Calculated properties

We ran rev-vdW-DF2 on Ga(NMe2)3 adsorbed on bare Cu(111) (coverage 0.67 per nm², intact) and found that its d_min(Ga_ads-Cu_surf) is 2.52 Å.